Simulation summary

DFT (r2SCAN) gives LuHg in Pm-3m (using the LaHg cell parameters) an electronic DOS in a window of about ±0.2 eV centered on the Fermi energy of 0.622 states/eV per atom and a mean magnitude of the group velocity on the Fermi surface of 6.505 10⁵ m/s.
MACE-MPA-0 (machine-learned potential) gives Cr<sub>2</sub>Fe<sub>2</sub>C in P4/mmm a ΔE<sub>f</sub> of 0.12 eV/atom.
DFT (PBE) predicts that Sn<sub>6</sub>Pb<sub>5</sub>Si in P1 has a computed bandgap energy of 0.00 eV.
PW91 gives InGa<sub>3</sub>Al<sub>2</sub>N<sub>6</sub> in Cm (uniaxial strain ε = +2% along [010]) a computed E<sub>g</sub>^dir of 1.889 eV.
DFT (r2SCAN) predicts that LiMnRhO<sub>4</sub> in Imma (uniaxial strain ε = -2% along [100]) has a maximum site-projected spin moment of 2.870 Bohr magnetons.
LAK predicts that PbGe<sub>3</sub> in P-6m2 has an electronic DOS in a window of about ±0.2 eV centered on the Fermi energy of 0.095 states/eV per atom.
DFT (PBE) predicts that TaSiCSn in Pmm2 has an electronic DOS in a window of about ±0.2 eV centered on the Fermi energy of 0.618 states/eV per atom.
DFT (r2SCAN) predicts that a sheet of In<sub>6</sub>Se<sub>5</sub>S has an EA of 4.31 eV.
DFT (PBE) predicts that HfNb<sub>3</sub>Si<sub>3</sub>Ge in Pm (uniaxial strain ε = -0.5% along [010]) has a computed bandgap energy of 0.00 eV.
DFT (PBE) gives Al<sub>5</sub>P<sub>2</sub>As<sub>3</sub> in R3m (+1% (0001) biaxial strain, out-of-plane dimension fixed) an ε<sub>s</sub> of 11.3.
r2SCAN+rVV10 gives trigonal MoVSSe₃ in #156 a magnetic moment of 0.16 μB per atom.
SevenNet-0 (machine-learned potential) gives Na3As in P63/mmc (remark: without LO-TO splitting) a highest Γ-point phonon frequency of 189 cm^-1.
DFT (PBEsol) gives Ge<sub>3</sub>Si in R3m an average volume per atom of 22.3 Å3/atom.
rSCAN gives La2ScAlO6 in I4/m (+2% biaxial strain in the (001) plane) a computed E<sub>g</sub>^dir of 4.123 eV.
DFT (PBEsol) gives W2MoSi6 in C222 (-1.2% biaxial strain in the (100) plane) a longest Si–neighbour distance in the first coordination sphere of 2.671 angstrom and an ε<sub>zz</sub> (z normal to the (100) plane) of 0.614 %.
DFT (LDA) gives CuGe2Zn3O6 in P4mm (at 3 GPa) (remark: doubtful) an electronic DOS in a window of about ±0.4 eV centered on the Fermi energy of 0.160 states/eV per atom.
revPBE gives MnIn<sub>2</sub>TiO<sub>6</sub> in P-6m2 (-3% [11-20] uniaxial strain, lateral dimensions fixed) a magnetic moment of 0.37 μB per atom.
MACE-MPA-0 (machine-learned potential) gives Pt<sub>5</sub>ZnSi in P4/mmm a K<sub>0</sub> of 194 GPa.
DFT (PBE) predicts that Ga<sub>3</sub>AlN<sub>4</sub> in Cm has a minimum first-shell distance around N of 1.904 angstrom and a longest N–neighbour distance in the first coordination sphere of 1.989 angstrom.
DFT (PBE) gives SnO2 in R32 a unit-cell edge length a of 9.508 angstrom, a length of lattice vector c of 9.307 angstrom, a mass per unit volume of 3.091 g/cm3, an average nearest-neighbour interatomic distance of 1.962 angstrom and a shortest Sn–X distance (X any atom) of 1.956 angstrom. Measurements on SnO2 (cassiterite, P42/mnm) find a density of 7 g/cm³ (synthetic).
DFT (PBEsol) predicts that ScIn<sub>2</sub>GaN<sub>4</sub> in Cm (-1.5% equibiaxial strain in (001)) (remark: doubtful) has a harmonic mean of the directional hole effective masses of 1.118 m₀.
r2SCAN+rVV10 gives a sheet of In<sub>6</sub>TeS<sub>5</sub> (uniaxially strained by -1.5% along a shortest lattice vector) (remark: doubtful) an ionization energy of 6.61 eV.
DFT (PBEsol) gives IrZrP<sub>2</sub> in P4/nmm an average volume per atom of 15.6 Å3/atom.
PET-OMat-S (machine-learned potential) gives GeSi<sub>9</sub> in Cm a ΔE<sub>f</sub> of 0.01 eV/atom.
DFT (LDA) predicts that PbBi<sub>2</sub>SnO<sub>6</sub> in R3 has an ε<sub>s</sub> of 35.4.
PET-OMat-S (machine-learned potential) predicts that Ga<sub>2</sub>AlP<sub>2</sub>As in P3m1 has an average volume per atom of 21.8 Å3/atom.
DFT (r2SCAN) gives Ba<sub>2</sub>InSbO<sub>6</sub> in R-3 (remark: doubtful) a computed E<sub>g</sub>^dir of 1.659 eV.
DFT (r2SCAN) predicts that Sr<sub>2</sub>TiRuO<sub>6</sub> in P4/mmm (pressurized to 3 GPa) has a unit-cell edge length a of 3.902 angstrom, a length of lattice vector c of 7.826 angstrom, a mass per unit volume of 5.854 g/cm3, an average nearest-neighbour interatomic distance of 2.104 angstrom, a minimum first-shell distance around O of 1.930 angstrom and a longest O–neighbour distance in the first coordination sphere of 1.983 angstrom.
optB88-vdW predicts that WMo₂ReS₈ in P3m1, #156 (+2% biaxial strain in the (0001) plane) (remark: doubtful: the average over energy may be far from the value at the Fermi level itself, and can even change the other way) has an electronic DOS in a window of about ±0.4 eV centered on the Fermi energy of 0.259 states/eV per atom.
MACE-MPA-0 (machine-learned potential) gives BaSrNbZrO6 in Pmmm (remark: without LO-TO splitting) a highest Γ-point phonon frequency of 621 cm^-1.
DFT (r2SCAN) gives Mg<sub>3</sub>Hf<sub>2</sub>O<sub>7</sub> in Cmc2<sub>1</sub> a longest Hf–neighbour distance in the first coordination sphere of 2.140 angstrom.
DFT (r2SCAN) gives NbWAs₂P₂ in Cm, #8 (+1.5% uniaxial strain along [001]) a unit-cell edge length a of 8.924 angstrom, a unit-cell edge length b of 3.302 angstrom, a length of lattice vector c of 7.733 angstrom, a mass per unit volume of 8.097 g/cm3, an average nearest-neighbour interatomic distance of 2.525 angstrom and a minimum first-shell distance around Nb of 2.607 angstrom.